Calculated properties

DFT-r2SCAN gives BaPtSb (P-6m2) a r2SCAN plasma frequency of 4.29 eV, a r2SCAN resistivity of a square wire of width 8 nm at 300 K of 41.2 micro-ohm cm, a Ziman resistivity ρe-ph at T = 77 K (r²SCAN) of 9.79 micro-ohm cm, a r2SCAN phonon-limited TCR at 300 K of 0.34 % per K, an electron transport lifetime τtr at 300 K (Drude model, r2SCAN) of 6.1 fs and a resistivity anisotropy ρ_max/ρ_min (r2SCAN) of 11.88.
DFT-r2SCAN gives tetragonal CdMgPt2 (No. 123) a r2SCAN plasma frequency of 7.13 eV, a r2SCAN resistivity of a square wire of width 8 nm at 300 K of 14.9 micro-ohm cm, a Ziman resistivity ρe-ph at T = 77 K (r²SCAN) of 0.76 micro-ohm cm, a r2SCAN phonon-limited TCR at 300 K of 0.35 % per K, an electron transport lifetime τtr at 300 K (Drude model, r2SCAN) of 25.7 fs and a ratio of the largest to the smallest principal resistivity of 1.35.
DFT-r2SCAN gives hexagonal Rh2Th (No. 194) a r2SCAN plasma frequency of 2.49 eV, a r2SCAN resistivity of a square wire of width 8 nm at 300 K of 81.5 micro-ohm cm, a Ziman resistivity ρe-ph at T = 77 K (r²SCAN) of 10.51 micro-ohm cm, a r2SCAN phonon-limited TCR at 300 K of 0.34 % per K, an electron transport lifetime τtr at 300 K (Drude model, r2SCAN) of 16.1 fs and a resistivity anisotropy ρ_max/ρ_min (r2SCAN) of 1.74.
DFT-r2SCAN gives hexagonal BNb5Si3 (No. 193) a r2SCAN plasma frequency of 3.56 eV, a r2SCAN resistivity of a square wire of width 8 nm at 300 K of 50.5 micro-ohm cm, a Ziman resistivity ρe-ph at T = 77 K (r²SCAN) of 4.18 micro-ohm cm, a r2SCAN phonon-limited TCR at 300 K of 0.401 % per K, an electron transport lifetime τtr at 300 K (Drude model, r2SCAN) of 9.8 fs and a ratio of the largest to the smallest principal resistivity of 1.22.
DFT-r2SCAN predicts that Li2PdPtH2 (P4/mmm) has a r2SCAN plasma frequency of 7.52 eV, a r2SCAN resistivity of a square wire of width 8 nm at 300 K of 7.1 micro-ohm cm, a Ziman resistivity ρe-ph at T = 77 K (r²SCAN) of 0.40 micro-ohm cm, a r2SCAN phonon-limited TCR at 300 K of 0.515 % per K, an electron transport lifetime τtr at 300 K (Drude model, r2SCAN) of 26.0 fs and a ratio of the largest to the smallest principal resistivity of 1.84.
DFT-r2SCAN gives tetragonal CaGe2Ir2 (No. 139) a r2SCAN plasma frequency of 4.34 eV, a r2SCAN resistivity of a square wire of width 8 nm at 300 K of 25.2 micro-ohm cm, a Ziman resistivity ρe-ph at T = 77 K (r²SCAN) of 2.59 micro-ohm cm, a r2SCAN phonon-limited TCR at 300 K of 0.36 % per K, an electron transport lifetime τtr at 300 K (Drude model, r2SCAN) of 16.8 fs and a resistivity anisotropy ρ_max/ρ_min (r2SCAN) of 1.84.
DFT-r2SCAN predicts that tetragonal Cu4KS3 (No. 123) has a r2SCAN plasma frequency of 2.19 eV, a r2SCAN resistivity of a square wire of width 8 nm at 300 K of 83.9 micro-ohm cm, a Ziman resistivity ρe-ph at T = 77 K (r²SCAN) of 15.61 micro-ohm cm, a temperature coefficient of resistivity (TCR) due to electron-phonon scattering at 300 K of 0.35 % per K, an electron transport lifetime τtr at 300 K (Drude model, r2SCAN) of 12.3 fs and a resistivity anisotropy ρ_max/ρ_min (r2SCAN) of 5.55.
DFT-r2SCAN predicts that Ni6SiSb (P4/mmm) has a r2SCAN plasma frequency of 3.12 eV, a r2SCAN resistivity of a square wire of width 8 nm at 300 K of 37.3 micro-ohm cm, a Ziman resistivity ρe-ph at T = 77 K (r²SCAN) of 3.19 micro-ohm cm, a r2SCAN phonon-limited TCR at 300 K of 0.369 % per K, an electron transport lifetime τtr at 300 K (Drude model, r2SCAN) of 22.3 fs and a resistivity anisotropy ρ_max/ρ_min (r2SCAN) of 1.43.
DFT-r2SCAN predicts that hexagonal AsPtSr (No. 194) has a r2SCAN plasma frequency of 4.79 eV, a r2SCAN resistivity of a square wire of width 8 nm at 300 K of 41.4 micro-ohm cm, a Ziman resistivity ρe-ph at T = 77 K (r²SCAN) of 10.25 micro-ohm cm, a r2SCAN phonon-limited TCR at 300 K of 0.34 % per K, an electron transport lifetime τtr at 300 K (Drude model, r2SCAN) of 4.4 fs and a ratio of the largest to the smallest principal resistivity of 14.22.
DFT-r2SCAN predicts that L21 MgNi2Sb has a r2SCAN plasma frequency of 5.72 eV, a r2SCAN resistivity of a square wire of width 8 nm at 300 K of 36.4 micro-ohm cm, a Ziman resistivity ρe-ph at T = 77 K (r²SCAN) of 4.08 micro-ohm cm, a r2SCAN phonon-limited TCR at 300 K of 0.34 % per K, an electron transport lifetime τtr at 300 K (Drude model, r2SCAN) of 7.7 fs and a resistivity anisotropy ρ_max/ρ_min (r2SCAN) of 1.
DFT-r2SCAN gives B33 HfPt (Cmcm) a r2SCAN plasma frequency of 4.06 eV, a r2SCAN resistivity of a square wire of width 8 nm at 300 K of 23.2 micro-ohm cm, a Ziman resistivity ρe-ph at T = 77 K (r²SCAN) of 4.09 micro-ohm cm, a r2SCAN phonon-limited TCR at 300 K of 0.35 % per K, an electron transport lifetime τtr at 300 K (Drude model, r2SCAN) of 14.9 fs and a ratio of the largest to the smallest principal resistivity of 2.04.
DFT-r2SCAN gives hexagonal Cd3Th (No. 194) a r2SCAN plasma frequency of 3.57 eV, a r2SCAN resistivity of a square wire of width 8 nm at 300 K of 62.5 micro-ohm cm, a Ziman resistivity ρe-ph at T = 77 K (r²SCAN) of 9.41 micro-ohm cm, a r2SCAN phonon-limited TCR at 300 K of 0.34 % per K, a Drude transport lifetime τtr at T = 300 K of 9.4 fs and a resistivity anisotropy ρ_max/ρ_min (r2SCAN) of 1.1.
DFT-r2SCAN gives cubic LiPtSb (No. 216) a r2SCAN plasma frequency of 7.18 eV, a r2SCAN resistivity of a square wire of width 8 nm at 300 K of 23.3 micro-ohm cm, a Ziman resistivity ρe-ph at T = 77 K (r²SCAN) of 2.42 micro-ohm cm, a r2SCAN phonon-limited TCR at 300 K of 0.354 % per K, an electron transport lifetime τtr at 300 K (Drude model, r2SCAN) of 7.7 fs and a resistivity anisotropy ρ_max/ρ_min (r2SCAN) of 1.
DFT-r2SCAN predicts that cubic AsLiRh2 (No. 225) has a r2SCAN plasma frequency of 4.00 eV, a r2SCAN resistivity of a square wire of width 8 nm at 300 K of 54.3 micro-ohm cm, a Ziman resistivity ρe-ph at T = 77 K (r²SCAN) of 2.73 micro-ohm cm, a r2SCAN phonon-limited TCR at 300 K of 0.36 % per K, an electron transport lifetime τtr at 300 K (Drude model, r2SCAN) of 18.2 fs and a resistivity anisotropy ρ_max/ρ_min (r2SCAN) of 1.
DFT-r2SCAN gives orthorhombic NSiZr3 (No. 63) a r2SCAN plasma frequency of 3.32 eV, a r2SCAN resistivity of a square wire of width 8 nm at 300 K of 26.6 micro-ohm cm, a Ziman resistivity ρe-ph at T = 77 K (r²SCAN) of 3.14 micro-ohm cm, a temperature coefficient of resistivity (TCR) due to electron-phonon scattering at 300 K of 0.406 % per K, an electron transport lifetime τtr at 300 K (Drude model, r2SCAN) of 13.9 fs and a resistivity anisotropy ρ_max/ρ_min (r2SCAN) of 3.7.
DFT-r2SCAN gives epsilon-tantalum(III) nitride (No. 189) a r2SCAN plasma frequency of 3.24 eV, a r2SCAN resistivity of a square wire of width 8 nm at 300 K of 30.8 micro-ohm cm, a Ziman resistivity ρe-ph at T = 77 K (r²SCAN) of 1.19 micro-ohm cm, a r2SCAN phonon-limited TCR at 300 K of 0.44 % per K, an electron transport lifetime τtr at 300 K (Drude model, r2SCAN) of 40.5 fs and a ratio of the largest to the smallest principal resistivity of 1.05.
DFT-r2SCAN gives orthorhombic LaSn (No. 63) a r2SCAN plasma frequency of 2.89 eV, a r2SCAN resistivity of a square wire of width 8 nm at 300 K of 41.9 micro-ohm cm, a Ziman resistivity ρe-ph at T = 77 K (r²SCAN) of 12.37 micro-ohm cm, a r2SCAN phonon-limited TCR at 300 K of 0.35 % per K, an electron transport lifetime τtr at 300 K (Drude model, r2SCAN) of 9.6 fs and a resistivity anisotropy ρ_max/ρ_min (r2SCAN) of 5.82.
DFT-r2SCAN predicts that tetragonal Bi2LaLi (No. 129) has a r2SCAN plasma frequency of 3.94 eV, a r2SCAN resistivity of a square wire of width 8 nm at 300 K of 54.6 micro-ohm cm, a Ziman resistivity ρe-ph at T = 77 K (r²SCAN) of 7.78 micro-ohm cm, a temperature coefficient of resistivity (TCR) due to electron-phonon scattering at 300 K of 0.34 % per K, an electron transport lifetime τtr at 300 K (Drude model, r2SCAN) of 8.7 fs and a resistivity anisotropy ρ_max/ρ_min (r2SCAN) of 23.27.
DFT-r2SCAN gives cubic GaLi2Pt (No. 216) a r2SCAN plasma frequency of 7.56 eV, a r2SCAN resistivity of a square wire of width 8 nm at 300 K of 21.4 micro-ohm cm, a Ziman resistivity ρe-ph at T = 77 K (r²SCAN) of 1.49 micro-ohm cm, a r2SCAN phonon-limited TCR at 300 K of 0.37 % per K, a Drude transport lifetime τtr at T = 300 K of 9.8 fs and a resistivity anisotropy ρ_max/ρ_min (r2SCAN) of 1.
DFT-r2SCAN gives TiP-type AsHf (No. 194) a r2SCAN plasma frequency of 3.08 eV, a r2SCAN resistivity of a square wire of width 8 nm at 300 K of 55.0 micro-ohm cm, a Ziman resistivity ρe-ph at T = 77 K (r²SCAN) of 6.49 micro-ohm cm, a r2SCAN phonon-limited TCR at 300 K of 0.35 % per K, an electron transport lifetime τtr at 300 K (Drude model, r2SCAN) of 14.2 fs and a resistivity anisotropy ρ_max/ρ_min (r2SCAN) of 1.66.
DFT-r2SCAN predicts that tetragonal H2Li2Rh (No. 139) has a r2SCAN plasma frequency of 5.34 eV, a r2SCAN resistivity of a square wire of width 8 nm at 300 K of 13.0 micro-ohm cm, a Ziman resistivity ρe-ph at T = 77 K (r²SCAN) of 1.83 micro-ohm cm, a r2SCAN phonon-limited TCR at 300 K of 0.367 % per K, a Drude transport lifetime τtr at T = 300 K of 15.8 fs and a resistivity anisotropy ρ_max/ρ_min (r2SCAN) of 77.52.
DFT-r2SCAN predicts that SrPdGa3 (Cmcm) has a r2SCAN plasma frequency of 4.10 eV, a r2SCAN resistivity of a square wire of width 8 nm at 300 K of 38.7 micro-ohm cm, a Ziman resistivity ρe-ph at T = 77 K (r²SCAN) of 3.91 micro-ohm cm, a r2SCAN phonon-limited TCR at 300 K of 0.353 % per K, an electron transport lifetime τtr at 300 K (Drude model, r2SCAN) of 13.3 fs and a resistivity anisotropy ρ_max/ρ_min (r2SCAN) of 1.41.
DFT-r2SCAN predicts that trigonal Ga3Pt2 (No. 164) has a r2SCAN plasma frequency of 5.43 eV, a r2SCAN resistivity of a square wire of width 8 nm at 300 K of 32.1 micro-ohm cm, a Ziman resistivity ρe-ph at T = 77 K (r²SCAN) of 4.72 micro-ohm cm, a r2SCAN phonon-limited TCR at 300 K of 0.344 % per K, an electron transport lifetime τtr at 300 K (Drude model, r2SCAN) of 7.4 fs and a resistivity anisotropy ρ_max/ρ_min (r2SCAN) of 2.24.
DFT-r2SCAN predicts that rock-salt LaTe (Fm-3m) has a r2SCAN plasma frequency of 4.94 eV, a r2SCAN resistivity of a square wire of width 8 nm at 300 K of 42.6 micro-ohm cm, a phonon-limited electrical resistivity at 77 K from the Ziman formula of 6.51 micro-ohm cm, a r2SCAN phonon-limited TCR at 300 K of 0.34 % per K, an electron transport lifetime τtr at 300 K (Drude model, r2SCAN) of 6.8 fs and a resistivity anisotropy ρ_max/ρ_min (r2SCAN) of 1.
DFT-r2SCAN gives hexagonal CuZn3 (No. 194) a r2SCAN plasma frequency of 9.28 eV, a r2SCAN resistivity of a square wire of width 8 nm at 300 K of 11.5 micro-ohm cm, a Ziman resistivity ρe-ph at T = 77 K (r²SCAN) of 0.62 micro-ohm cm, a r2SCAN phonon-limited TCR at 300 K of 0.36 % per K, an electron transport lifetime τtr at 300 K (Drude model, r2SCAN) of 15.3 fs and a ratio of the largest to the smallest principal resistivity of 1.06.
DFT-r2SCAN predicts that hexagonal PTi2 (No. 189) has a r2SCAN plasma frequency of 2.26 eV, a r2SCAN resistivity of a square wire of width 8 nm at 300 K of 156.8 micro-ohm cm, a Ziman resistivity ρe-ph at T = 77 K (r²SCAN) of 14.97 micro-ohm cm, a temperature coefficient of resistivity (TCR) due to electron-phonon scattering at 300 K of 0.39 % per K, an electron transport lifetime τtr at 300 K (Drude model, r2SCAN) of 6.5 fs and a resistivity anisotropy ρ_max/ρ_min (r2SCAN) of 1.48.
DFT-r2SCAN gives tetragonal CdPdZr4 (No. 123) a r2SCAN plasma frequency of 3.26 eV, a r2SCAN resistivity of a square wire of width 8 nm at 300 K of 67.6 micro-ohm cm, a Ziman resistivity ρe-ph at T = 77 K (r²SCAN) of 12.67 micro-ohm cm, a r2SCAN phonon-limited TCR at 300 K of 0.35 % per K, an electron transport lifetime τtr at 300 K (Drude model, r2SCAN) of 7.3 fs and a ratio of the largest to the smallest principal resistivity of 1.93.
DFT-r2SCAN gives cubic H6IrSr2 (No. 225) a r2SCAN plasma frequency of 2.89 eV, a r2SCAN resistivity of a square wire of width 8 nm at 300 K of 49.2 micro-ohm cm, a Ziman resistivity ρe-ph at T = 77 K (r²SCAN) of 3.61 micro-ohm cm, a r2SCAN phonon-limited TCR at 300 K of 0.42 % per K, an electron transport lifetime τtr at 300 K (Drude model, r2SCAN) of 27.4 fs and a resistivity anisotropy ρ_max/ρ_min (r2SCAN) of 1.
DFT-r2SCAN gives hexagonal SbSc2Te (No. 194) a r2SCAN plasma frequency of 3.19 eV, a r2SCAN resistivity of a square wire of width 8 nm at 300 K of 41.7 micro-ohm cm, a phonon-limited electrical resistivity at 77 K from the Ziman formula of 4.88 micro-ohm cm, a r2SCAN phonon-limited TCR at 300 K of 0.37 % per K, an electron transport lifetime τtr at 300 K (Drude model, r2SCAN) of 14.1 fs and a resistivity anisotropy ρ_max/ρ_min (r2SCAN) of 2.65.
DFT-r2SCAN predicts that TiAsTe (Immm) has a r2SCAN plasma frequency of 1.57 eV, a r2SCAN resistivity of a square wire of width 8 nm at 300 K of 87.8 micro-ohm cm, a Ziman resistivity ρe-ph at T = 77 K (r²SCAN) of 6.59 micro-ohm cm, a r2SCAN phonon-limited TCR at 300 K of 0.38 % per K, a Drude transport lifetime τtr at T = 300 K of 38.7 fs and a resistivity anisotropy ρ_max/ρ_min (r2SCAN) of 2.37.
DFT-r2SCAN gives tetragonal As2CsRu2 (No. 139) a r2SCAN plasma frequency of 3.03 eV, a r2SCAN resistivity of a square wire of width 8 nm at 300 K of 35.2 micro-ohm cm, a Ziman resistivity ρe-ph at T = 77 K (r²SCAN) of 5.33 micro-ohm cm, a r2SCAN phonon-limited TCR at 300 K of 0.36 % per K, an electron transport lifetime τtr at 300 K (Drude model, r2SCAN) of 16.4 fs and a ratio of the largest to the smallest principal resistivity of 9.38.